Calculations on [Hg(NO3)(OH)(H2O)2](aq) (distorted seesaw, singlet, ligand bound by 1 O; ligand, in any protonation state: nitrate) with ωB97M-V/SMD//B3LYP-D4 with no outer waters yield a Wiberg bond order from Hg to the ligand's O of 0.26, a Wiberg bond order from Hg to hydroxide of 0.49 and a Wiberg bond order from Hg to water of 0.04.